Simulation summary

r2SCAN ΔSCF on r2SCAN+rVV10 geometries gives a surface Ru atom (bonded to H, 6 Al and 4 Ru; level with the adsorbate-free surface's top heavy atom; one of 2 alike) beside intact adsorbed Zr(NMe2)4 on clean RuAl(110) (coverage 1.00 per nm²) (remark: its lab check passed, but had no case like this) a binding energy offset of the ruthenium 3d5/2 photoemission peak from the substrate's own peak of -0.12 eV, an initial-state contribution to the Ru 3d5/2 core-level shift relative to the substrate peak of -0.02 eV and a final-state term of ΔE_B(Ru 3d5/2) relative to the substrate peak of -0.10 eV.